DFT results

HfGe2TiO8 (#12), under biaxial strain of +2% in the (010) plane, other dimensions fixed / PBEsol / theoretical smallest direct gap: 1.343 eV
IrNiSi4 (#166) / PET-OMat-S (machine-learned potential) / elastic constant C44: 37.36 GPa / Poisson's ratio (Hill average): 0.401 / longitudinal speed of sound in a polycrystal: 5.397 km/s / transverse speed of sound in a polycrystal: 2.193 km/s / elastic Debye temperature: 303.0 K
ScAl3O6 (#164) / GLLB-SC / theoretical band gap: 7.2 eV
WMoS2Se2 (#8), +3.6% [010]/[001] shear strain / r2SCAN+D3(BJ) / energy relative to the unstrained cell: 6.518 meV/atom / shear stress: 3.033 GPa
ZrAgGe (#139), +1% [110] uniaxial strain / PBEsol / volume: 18 Å³ per atom
WAl (#187), in the TiAl lattice / LDA (VWN) / density of states within about 0.2 eV of the Fermi level: 0.657 states/eV per atom / mean Fermi velocity: 5.986 10⁵ m/s
Te (#221), +1.5% [110]/[001] shear strain / r2SCAN+D3(BJ) / theoretical band gap: 0.0 eV [experiment: unstrained Te (P3121): band gap = 0.33 eV (0 K)]
TiW2 (#69) / PBE / density of states within about 0.2 eV of the Fermi level: 1.016 states/eV per atom / mean Fermi velocity: 4.453 10⁵ m/s / shear modulus (Hill average): 86.12 GPa / Young's modulus (Hill average): 229.2 GPa / Poisson's ratio (Hill average): 0.331 / longitudinal speed of sound in a polycrystal: 4.898 km/s
InGaO3 (#155), -1.5% biaxial strain parallel to (11-20) / PBE (remark: doubtful) / hole mass (harmonic mean over directions): 1.293 m_e
CdInAlO4 (Imma), +3% biaxial strain in the (001) plane / LDA / mean electron effective mass: 0.19 electron masses
rock salt ScN (#225) / PBEsol / lattice constant a: 4.465 Å / density: 4.400 g/cm³ / mean distance to the nearest neighbour: 2.232 Å [experiment: a = 4.51 Å (rock-salt), density = 4.21 g/cm³ (cubic, theoretical density)]
TaVC2 (#156), in the TaSiC2 lattice / PBEsol / density of states within about 0.2 eV of the Fermi level: 0.818 states/eV per atom / mean Fermi velocity: 3.053 10⁵ m/s / Drude plasma energy (mean over directions): 4.710 eV / Drude plasma energy (in the basal plane): 3.624 eV / Drude plasma energy (along c): 6.348 eV / resistivity times mean free path, ρλ (mean over directions): 8.540 10⁻¹⁶ Ω m²